{"compound": "O vacancy in the interfacial region of orthorhombic Hf0.5Zr0.5O2(100) on amorphous Al2O3", "system": "5.9 Å into the orthorhombic Hf0.5Zr0.5O2 from interface 1, total charge +1, reaction: H in the O vacancy → the vacancy + H on a nearby anion", "method": "r2SCAN", "remark": "one path at one site in one model; the end is hardly a minimum; not checked against measurements", "reverse barrier [eV]": 0.03, "energy of reaction (final minus initial state) [eV]": 2.90}
{"compound": "reaction Ir(hfac)(CO)2* + O* → Ir(CF3C(O)CC(CF3)O)(CO)2* + OH* on Ir(211) precovered with 5.5 O per nm²", "system": "1.82 nm² cell, hfac: hexafluoroacetylacetonate", "method": "optB88-vdW//rev-vdW-DF2", "remark": "the same calculation in rev-vdW-DF2 missed its lab check on clean surfaces' barriers; the layer rearranges into a higher form than its reference, and a lower one may exist; the search may have missed a lower arrangement of the layer; the clean surface's cell may differ in width", "transition-state energy relative to that on the clean surface, both referenced to the gas phase [eV]": 2.17}
{"compound": "polar orthorhombic (Pca21) HfO2 with Y on 12.5% of the cation sites and compensating vacancies on 3.12% of the O sites, with the dopants filling adjacent cation planes in turn, normal to the polar phase's b axis", "system": "stress-free, Hf28Y4O62 cell, uniform polarization reversal with oxygen crossing the cation planes, through Pbcm", "method": "r²SCAN+rVV10", "remark": "this method missed its lab check; real films switch at far lower fields", "homogeneous-switching coercive field from the path's steepest slope, forward [MV/cm]": 17.8, "intrinsic Ec from the steepest slope of the path (backward) [MV/cm]": 19.3}
{"compound": "wurtzite aluminum nitride", "system": "hafnium substitutional on aluminum paired with a magnesium substitutional on aluminum, charge +1, spin 1/2, about Cs symmetry, nucleus: N with 4 Al at 1.89 to 1.90 Å, 2.89 Å from the atom with the most spin, mean of 2 alike", "method": "r²SCAN on HSE06 geometries", "¹⁴N quadrupole coupling constant e²qQ/h [MHz]": 0.40, "Voronoi spin population of the atom [electrons]": 0.063}
{"compound": "gaseous GaF(OH)", "system": "name: fluoro(hydroxo)gallium", "method": "binary-encounter-Bethe (BEB) theory on G0W0 levels//ωB97X-D3(BJ)", "remark": "not checked against measurements", "total electron impact ionisation cross-section at 10 eV [Å²]": 0.0268, "total electron impact ionisation cross-section at 12 eV [Å²]": 0.150, "total electron impact ionisation cross-section at 15 eV [Å²]": 0.589, "total electron impact ionisation cross-section at 20 eV [Å²]": 1.77, "total electron impact ionisation cross-section at 30 eV [Å²]": 3.53, "total electron impact ionisation cross-section at 50 eV [Å²]": 5.39}
{"compound": "gas-phase protolysis Pt(CH3)2(cod) + CH3CH(CH3)OH → Pt(CH3CH(CH3)O)(CH3)(cod) + CH4", "system": "cod: 1,5-cyclooctadiene", "method": "PW6B95-D3(BJ)//ωB97X-D3(BJ)", "remark": "the same calculation in ωB97M-V missed its lab check on activation energies", "activation enthalpy ΔH‡ at 298 K for the singlet pathway from isolated reactants [kJ/mol]": 120.8}
{"compound": "ZrSi2 (zirconium disilicide)", "space_group": "Cmcm", "system": "Si randomly substituted for Zr, 5.9 per 100 lattice sites, or 18% of the Zr sites", "method": "PBEsol", "remark": "many defects may have changed form on relaxing; not fully relaxed", "g(EF), electronic density of states per atom at the Fermi level [states/(eV atom)]": 0.26}
{"compound": "pristine Ta(110) surface", "system": "reaction SiCl4 → SiCl3* + Cl* (dissociative adsorption), 1.23 nm² cell", "method": "r²SCAN+rVV10", "Bader atomic charge Q(Ta) of the reacting atom in the transition-state structure [e]": -0.01, "Bader atomic charge Q(Si) of the reacting atom in the transition-state structure [e]": 2.72, "Bader atomic charge Q(Cl) of the reacting atom in the transition-state structure [e]": -0.85}
{"compound": "β-gallium oxide", "space_group": "C2/m", "system": "magnesium substitutional on gallium paired with a zinc substitutional on gallium, in its lowest form at each charge", "method": "r2SCAN", "remark": "the spin is unsure; not checked against measurements", "relaxation volume in charge state 0 [Å^3]": 7.0}
{"compound": "(10-10) α-quartz SiO2 bearing 7.6 vicinal OH groups per nm²", "system": "etch step (*O)3Si(OH) + H2O(g) → (*O)2Si(OH)2 + *OH (H2O breaking the Si-O back bond), 1.31 nm² cell", "method": "transition-state theory on r²SCAN+rVV10", "remark": "this method missed its lab check on barriers", "log10(r/s⁻¹) for barrier crossing per vacant site from the gas at 1 Torr and 25 °C": -20.8, "log10(r/s⁻¹) for barrier crossing per vacant site from the gas at 1 Torr and 250 °C": -11.1, "log10(r/s⁻¹) for barrier crossing per vacant site from the gas at 1 Torr and 600 °C": -5.8, "log10 of the elementary-step rate constant in s⁻¹ from the adsorbed state at T = 25 °C": -20.1, "log10 of the elementary-step rate constant in s⁻¹ from the adsorbed state at T = 250 °C": -6.2, "log10 of the elementary-step rate constant in s⁻¹ from the adsorbed state at T = 600 °C": 1.2}
{"compound": "Re adatom on a freestanding 2H-MoS2 monolayer", "method": "HSE06", "remark": "the same atoms are lower as another defect; such sites, shapes and spins missed their lab check", "separation between the Re atom and its closest neighbour, Mo, for q = -1 [Å]": 2.19, "Bader charge of the Re atom in charge state -1 [e]": 0.58}
{"compound": "amorphous Ga-Zn oxide (Ga:Zn = 1:2)", "system": "Zn atom (bonded to 4 O; to 5 O without the defect; 2.28 Å from the defect) at an O vacancy (charge +2; the missing O was bonded to 1 Ga and 3 Zn; nearest metals Zn at 2.1 Å, Zn at 2.3 Å, Zn at 2.5 Å, Ga at 3.1 Å and Zn at 3.3 Å)", "method": "r2SCAN", "remark": "such values missed their lab check; a learned potential made the glass; includes a lasting rearrangement of the glass", "⁶⁷Zn quadrupole coupling constant (C_Q) [MHz]": 18.2, "EFG asymmetry parameter η": 0.12}
{"compound": "gaseous Ru(iPrCp)2", "system": "name: bis(isopropylcyclopentadienyl)ruthenium", "method": "binary-encounter-Bethe (BEB) theory on Hartree-Fock orbitals with an ωB97M-V threshold", "remark": "not checked against measurements", "k_ion (Maxwellian electrons, kBT = 2 eV) [m³/s]": 2.2e-15}
{"compound": "NbB2 (niobium diboride)", "space_group": "P6/mmm", "system": "iridium diffusion via vacancies, on Nb's site, paired with a vacancy of Nb", "method": "r2SCAN", "remark": "this method missed its lab check; the ideal crystal is unstable in this method; an upper bound", "Q at fixed vacancy concentration [eV]": 4.29}
{"compound": "gallium zinc oxide (amorphous, 5 Ga per 1 Zn)", "system": "O atom (bonded to 3 Ga; 3.38 Å from the defect) at an O vacancy holding two H (charge +2; as one H on metal and a hydroxyl; the missing O was bonded to 3 Ga; nearest metals Ga at 1.9 Å, Ga at 2.0 Å, Ga at 2.1 Å, Zn at 3.0 Å and Ga at 3.1 Å)", "method": "LAK on r²SCAN geometries", "remark": "such values missed their lab check; a learned potential made the glass", "nuclear quadrupole coupling constant C_Q of ¹⁷O [MHz]": 5.43}
{"compound": "alpha-alumina", "system": "calcium substitutional on aluminum paired with a zirconium substitutional on aluminum, charge +1, spin 1/2, about C1 symmetry, nucleus: Ca with 6 O at 2.06 to 2.40 Å, part of the defect, 4.08 Å from the atom with the most spin", "method": "PBEsol on HSE06 geometries", "remark": "the isotropic part lacks core polarization", "isotropic ⁴³Ca hyperfine coupling a [MHz]": -5.81, "anisotropic ⁴³Ca hyperfine constant b (A∥ = a + 2b) [MHz]": -4.08}